Calculated properties

DFT-PBEsol predicts that Li2SnGeSe2S2 (space group Cm) has a S-wave velocity of the polycrystalline material of 1.952 km s⁻¹ and a ΘD (elastic) of 231.0 K.